First-principles data

[r2SCAN0] Cu₂CdSnTe₄ in I4̄2m, No. 121, uniaxial strain ∥ [100]: -1.5%: computed band gap = 1.39 eV
[hybrid DFT (HSE06)] In3BP4 in R-3m, at 6 GPa (remark: doubtful: the k-mesh, or the interpolation on it, may be too coarse): density of states within about 0.2 eV of the Fermi level = 0.278 states/eV per atom
[hybrid DFT (HSE06)] Nb4W2AgCu in R-3m: density of states within about 0.2 eV of the Fermi level = 0.637 states/eV per atom
[HSE06+D3(BJ)] Al₄N₂PAs in Pmm2, No. 25: onset of strong absorption (10 per μm) = 2.262 eV, reflectance at 589 nm = 25.27 %, refractive index at 589 nm = 2.994, extinction coefficient at 589 nm = 0.275, refractive index at 193 nm = 2.337, extinction coefficient at 193 nm = 1.490
[MGGAC] Mg2La3LuO8 in Amm2: mean electron effective mass = 0.55 m_e
[RPA@r2SCAN] MoP₂ in Cmc2₁, No. 36: formation energy = -0.55 eV/atom
[DFT-PBEsol] LuZr₈ in P6/mmm, No. 191: density of states within about 0.2 eV of the Fermi level = 0.729 states/eV per atom, shear modulus (Hill average) = 50.90 GPa, Young's modulus (Hill average) = 129.6 GPa, elastic constant C11 = 175.6 GPa, elastic constant C12 = 65.95 GPa, elastic constant C13 = 42.78 GPa
[DFT (r2SCAN)] Hf2InP in P63/mmc, +0.75% biaxial strain in the (0001) plane: lattice constant a = 3.574 Å, lattice constant c = 14.92 Å, density = 10.12 g/cm³, mean distance to the nearest neighbour = 2.659 Å, shortest distance from In to its first shell of neighbours = 3.081 Å, longest distance from In to its first shell of neighbours = 3.081 Å
[r2SCAN+rVV10] Pb2Sc2S3Po2 in P-3m1: shear modulus (Hill average) = 10.95 GPa, Young's modulus (Hill average) = 29.96 GPa, elastic constant C11 = 67.33 GPa, elastic constant C12 = 38.00 GPa, elastic constant C13 = 23.90 GPa, elastic constant C33 = 46.35 GPa
[SOGGA11-X] CaCr₂S₄ in P2/m, No. 10, two-up, one-down spin sequence: net magnetic moment = 0.29 μB/atom
[DFT-PBEsol] Fe₂AsTe in P6₃/mmc, No. 194: density = 8.720 g/cm³, mean distance to the nearest neighbour = 2.448 Å, lattice constant a = 3.803 Å, lattice constant c = 9.556 Å, mean distance from the Fe site to its 6 nearest neighbours = 2.510 Å
[DD-RSH-CAM] C₃₀H₃₂N₂O₂ in P1̄, No. 2, at 4 GPa: computed band gap = 1.90 eV
[rev-vdW-DF2] BiSeBr in P2₁/m, No. 11: volume = 31.9 Å³/atom
[HISS] C₅FeO₅ in C2/c, No. 15, +2% isotropic strain within the (001) plane: computed band gap = 5.43 eV
[RPA@r2SCAN] Ba₂PdS in R3̄m, No. 166: formation energy = -1.46 eV/atom
[optB86b-vdW] AsTe₂ in R3̄m, No. 166, at the lattice parameters of AsSe₂: computed band gap = 0.00 eV